Q: What does r2SCAN give for rhombohedral Ba$_{3}$AgS$_{3}$Cl (R3m)?
A: The volume is 31.4 Å³/atom.